Computed values

HSE06 run on O interstitial in amorphous In-Zn-O (In:Zn = 1:1), at a site where it rests at charge 0 as a peroxide ion, with O bonded to Zn at 1.96 Å, In at 2.13 Å, and O bonded to Zn at 1.92 Å, In at 2.35 Å (remark: a learned potential made the glass; not checked against measurements, and a related check on crystals missed; a single hole may be bound too weakly; one site in one model; a lower form of another sort isn't counted) finished: effective U parameter (correlation energy) = -0.63 eV
r2SCAN run on N occupying the oxygen site in amorphous 1:4:1 In-Ga-Zn oxide, at an O site originally bonded to Ga at 1.81 Å, Ga at 1.91 Å, In at 2.12 Å (remark: a learned potential made the glass; not checked against measurements, and a related check on crystals missed; a single hole may be bound too weakly; one site in one model) finished: effective U parameter (correlation energy) = -0.04 eV